silicon-rich amorphous SiN:H containing 13 at.% hydrogen (modeled as Si52N56H16), reaction Si-N + NH3 → Si-NH2 + H-N of one molecule with one Si-N bond, for one typical Si–N bond of length 1.71 Å, Si bound to 1 H and 3 N, departing N bound to 3 Si, Si–N–Si angles of 115° and 118° to this bond by r²SCAN+rVV10 (remark: this method missed its lab check on reaction energies; the glass is a bond-switching model; other bonds change too; the attacked bond doesn't fully break; includes a lasting rearrangement of the glass) => free energy of reaction (each gas at 1 bar, 25 °C) 2.14 eV, free energy of reaction (each gas at 1 bar, 400 °C) 2.78 eV, free energy of reaction (each gas at 1 bar, 900 °C) 3.61 eV
electron-impact fragmentation of MnO(OH) gas into the cation Mn(OH)⁺ and the atomic anion O⁻ by PBE0-D3(BJ)//ωB97X-D3(BJ) (remark: not checked against measurements) => thermochemical threshold energy at 0 K 10.19 eV